First-principles data

We ran r²SCAN+D3(BJ) on a substitutional Cr impurity at the Se site (CrSe) (site 2 of 2) in γ-InSe in R3m (1 in 14) and found that its lattice constant a is 4.006 Å, its lattice constant c is 24.53 Å, its mean distance from the doped site to its 3 nearest neighbours is 2.854 Å and its change in volume per atom is -3.888 %.
We ran r²SCAN+rVV10 on Sb₂Sn₂Te₅ in P3̄m1 and found that its lattice constant a is 4.370 Å and its lattice constant c is 17.67 Å.
When Cd₂PbSe₃ in C2/c is calculated with HSE06, the lattice constant a is 7.144 Å, the lattice constant b is 12.48 Å, the lattice constant c is 7.127 Å, the density is 7.389 g/cm³, the mean distance to the nearest neighbour is 2.828 Å and the β of the conventional cell is 108.8 °.
When a substitutional Zn impurity at the Al site (ZnAl) (5-fold site) in Al₂CoCu₃Ti₂ in Pm (1 in 8) is calculated with r2SCAN, the lattice constant a is 5.637 Å, the lattice constant b is 3.265 Å, the lattice constant c is 5.806 Å and the change in volume per atom is -0.173 %.
We ran PBEsol on AsCsZn in P4/nmm and found that its lattice constant a is 4.370 Å, its lattice constant c is 8.674 Å, its density is 5.477 g/cm³, its mean distance to the nearest neighbour is 2.885 Å and its mean distance from Zn to its 4 nearest neighbours is 2.597 Å.
We ran r2SCAN on a two-dimensional (2D) nanosheet of Sb₃ScSe₄Te₂ and found that its lattice constant a is 4.065 Å, its lattice constant b is 7.158 Å, its mean distance to the nearest neighbour is 2.786 Å, its height between the outermost atoms is 6.875 Å and its mean distance from Sc to its 6 nearest neighbours is 2.777 Å.
We ran r2SCAN on Mg substituting for Ag in AgCuGa4 in P4/mmm (1 in 4) and found that its lattice constant a is 4.071 Å, its lattice constant c is 6.438 Å, its mean distance from the doped site to its 8 nearest neighbours is 2.768 Å and its change in volume per atom is 1.703 %.
We ran r2SCAN on a substitutional Be impurity at the Pt site (BePt) in PtS in P4₂/mmc (1 in 16) and found that its lattice constant a is 3.482 Å, its lattice constant c is 6.106 Å, its mean distance from the doped site to its 4 nearest neighbours is 2.233 Å and its change in volume per atom is -0.875 %.
We ran r2SCAN on a substitutional As impurity at the Si site (AsSi) in AlCo₂Si₂ in P3̄m1 (1 in 18) and found that its lattice constant a is 3.903 Å, its lattice constant c is 4.586 Å, its mean distance from the doped site to its 11 nearest neighbours is 2.586 Å and its change in volume per atom is 0.572 %.
When a substitutional Ge impurity at the Ga site (GeGa) (site 3 of 4) in AsGa₄InP₄ in Imm2 (1 in 12) is calculated with r2SCAN, the lattice constant a is 3.976 Å, the lattice constant b is 3.943 Å, the lattice constant c is 28.05 Å, the mean distance from the doped site to its 4 nearest neighbours is 2.457 Å and the change in volume per atom is 0.974 %.
We ran r2SCAN on Sr3PdP4 in Immm and found that its lattice constant a is 4.677 Å, its lattice constant b is 5.511 Å and its lattice constant c is 15.26 Å.
When As₂CrMo in Pmc2₁ is calculated with r2SCAN, the lattice constant a is 3.309 Å, the lattice constant b is 6.240 Å, the lattice constant c is 5.844 Å, the density is 8.197 g/cm³, the mean distance to the nearest neighbour is 2.450 Å and the shortest distance between two atoms is 2.412 Å.
When ErRu2Sn in I4/mmm is calculated with PBEsol, the lattice constant a is 4.578 Å, the lattice constant c is 6.477 Å, the density is 11.94 g/cm³, the mean distance to the nearest neighbour is 2.804 Å and the mean distance from Ru to its 8 nearest neighbours is 2.804 Å.
When Al₂CuMo₅ in P4̄m2 is calculated with r2SCAN, the lattice constant a is 4.876 Å and the lattice constant c is 5.022 Å.
We ran r2SCAN on Ga₄Pt₃SnSr₂ in P4̄m2 and found that its lattice constant a is 4.361 Å and its lattice constant c is 10.88 Å.
We ran HSE06 on a substitutional B impurity at the Ga site (BGa) (site 3 of 3) in AlGaP₂ in C2 (8.33% B) and found that its lattice constant a is 5.427 Å, its lattice constant b is 16.30 Å, its lattice constant c is 5.432 Å, its mean distance from the doped site to its 4 nearest neighbours is 2.055 Å and its change in volume per atom is -2.196 %.